First-principles data

HSE06 on r²SCAN geometries run on non-crystalline In2O3, O atom (bonded to 3 In at 2.05 to 2.08 Å), quenched structure 7, no defects (remark: such values missed their lab check; a learned potential made the glass) finished: quadrupole coupling C_Q of ¹⁷O = 6.15 MHz
r2SCAN run on a-InGaZnO (In:Ga:Zn = 5:1:6), O atom (bonded to 2 In and 2 Zn; 2.98 Å from the defect) at an O vacancy holding one H (charge +1; as H on metal; the missing O was bonded to 1 In and 2 Zn; nearest metals Zn at 1.9 Å, Zn at 2.0 Å, In at 2.3 Å, Zn at 2.8 Å and Zn at 3.1 Å) (remark: such values missed their lab check; a learned potential made the glass; includes a lasting rearrangement of the glass) finished: quadrupole coupling C_Q of ¹⁷O = 2.44 MHz, field-gradient asymmetry η = 0.51
r2SCAN run on amorphous In-Zn oxide (In:Zn = 1:2), O atom (bonded to 2 In and 2 Zn at 1.94 to 2.20 Å), defect-free, quenched sample 6 (remark: such values missed their lab check; a learned potential made the glass) finished: quadrupole coupling C_Q of ¹⁷O = -2.05 MHz, field-gradient asymmetry η = 0.70
HSE06 on r²SCAN geometries run on a-InGaZnO (In:Ga:Zn = 4:1:1), O atom (bonded to 2 In and 2 Zn at 1.97 to 2.31 Å), quenched structure 5, no defects (remark: such values missed their lab check; a learned potential made the glass) finished: quadrupole coupling C_Q of ¹⁷O = -3.01 MHz
r2SCAN run on amorphous oxide of Ga and Zn in the atomic ratio 5:1, O atom (bonded to 3 Ga; to 4 Ga without the defect; 2.30 Å from the defect) at an O vacancy holding one H (charge -1; as H on metal; the missing O was bonded to 2 Ga and 2 Zn; nearest metals Zn at 1.6 Å, Ga at 1.8 Å, Ga at 2.1 Å, Zn at 2.2 Å and Ga at 3.2 Å) (remark: such values missed their lab check; a learned potential made the glass; metals trap two of the electrons) finished: quadrupole coupling C_Q of ¹⁷O = 4.36 MHz, field-gradient asymmetry η = 0.62
r2SCAN run on amorphous oxide of In and Ga in the atomic ratio 1:5, O atom (of a hydroxyl; neighbours Ga at 1.91 Å (which has 5 O), Ga at 1.96 Å (5 O); H at 0.986 Å; 0.99 Å from the defect) at interstitial H (charge -1; as a hydroxyl; nearest metals Ga at 2.4 Å, Ga at 2.5 Å, Ga at 2.5 Å, Ga at 2.7 Å and Ga at 2.8 Å) (remark: such values missed their lab check; a learned potential made the glass; metals trap two of the electrons, and in HSE06 such forms are almost never as stable as charge +1) finished: quadrupole coupling C_Q of ¹⁷O = 6.70 MHz, field-gradient asymmetry η = 0.53
HSE06 on r²SCAN geometries run on amorphous In-Zn oxide (In:Zn = 1:1), O atom (bonded to 2 In and 2 Zn; 2.87 Å from the defect) at an O vacancy (charge +2; the missing O was bonded to 2 In and 2 Zn; nearest metals Zn at 2.1 Å, Zn at 2.2 Å, In at 2.3 Å, In at 2.8 Å and In at 3.3 Å) (remark: such values missed their lab check; a learned potential made the glass) finished: quadrupole coupling C_Q of ¹⁷O = 2.42 MHz
r2SCAN run on a-InGaZnO (In:Ga:Zn = 1:1:2), O atom (bonded to 1 In, 1 Ga and 1 Zn; 3.72 Å from the defect) at interstitial H (charge +1; as a hydroxyl; nearest metals Zn at 2.4 Å, Zn at 2.4 Å, Zn at 2.5 Å, In at 2.7 Å and Zn at 2.8 Å) (remark: such values missed their lab check; a learned potential made the glass; includes a lasting rearrangement of the glass) finished: quadrupole coupling C_Q of ¹⁷O = 4.88 MHz, field-gradient asymmetry η = 0.12
HSE06 on r²SCAN geometries run on amorphous oxide of In and Ga in the atomic ratio 1:1, O atom (bonded to 3 In and 1 Ga at 2.08 to 2.26 Å), quenched structure 6, no defects (remark: such values missed their lab check; a learned potential made the glass) finished: quadrupole coupling C_Q of ¹⁷O = -2.64 MHz
HSE06 on r²SCAN geometries run on a-InGaZnO (In:Ga:Zn = 2:1:2), O atom (bonded to 2 In and 2 Zn; 3.07 Å from the defect) at an O vacancy (charge +2; the missing O was bonded to 3 In and 1 Zn; nearest metals Zn at 2.0 Å, In at 2.2 Å, In at 2.6 Å, Zn at 2.8 Å and In at 3.2 Å) (remark: such values missed their lab check; a learned potential made the glass) finished: quadrupole coupling C_Q of ¹⁷O = 2.24 MHz
LAK on r²SCAN geometries run on a-InGaZnO (In:Ga:Zn = 2:1:1), O atom (bonded to 1 In, 1 Ga and 2 Zn; 2.81 Å from the defect) at an O vacancy with one H 3.1 Å away (charge -1; as H on metal; the missing O was bonded to 1 Ga and 2 Zn; the metals nearest to the vacant site are Zn at 1.6 Å, Ga at 1.6 Å, Zn at 2.2 Å, Zn at 2.6 Å and In at 3.3 Å) (remark: such values missed their lab check; a learned potential made the glass; the structure isn't a minimum in HSE06; it may ionize in a larger cell; metals trap two of the electrons, and in HSE06 such forms are almost never as stable as charge +1) finished: quadrupole coupling C_Q of ¹⁷O = 3.68 MHz
HSE06 on r²SCAN geometries run on a-InGaZnO (In:Ga:Zn = 1:4:1), O atom (bonded to 3 Ga; 3.40 Å from the defect) at an O vacancy holding one H (charge -1; as H on metal; the missing O was bonded to 3 Ga and 1 Zn; nearest metals Ga at 1.5 Å, Ga at 1.8 Å, Zn at 2.2 Å, Ga at 2.4 Å and Zn at 3.4 Å) (remark: such values missed their lab check; a learned potential made the glass; it may ionize in a larger cell; metals trap two of the electrons, and in HSE06 such forms are almost never as stable as charge +1) finished: quadrupole coupling C_Q of ¹⁷O = 5.13 MHz